Within r²SCAN, a bismuth atom occupying a hafnium lattice site (Bi_Hf) in monoclinic hafnium dioxide (No. 14) (M_tot = 1 μ_B at q = 0, M_tot = 0 μ_B at q = -1) (remark: one charge is never the lowest (negative U); such barriers missed their lab check, and real ones can be far lower) is found to have a classical e⁻ capture barrier (CCD curve crossing, q_initial = 0) of 1.57 eV and a ΔEb for e⁻ capture (Marcus), initial charge state 0 of 1.87 eV.